Calculated properties

With r2SCAN, we obtain for BiLa3O2 (I4/mmm) a volumetric mass density of 7.60 g cm⁻³, a formation energy with respect to competing phases of 96 meV per atom, a cohesive energy of the solid of 5.71 eV per atom and a density of states at the Fermi level of 0.63 per eV per atom.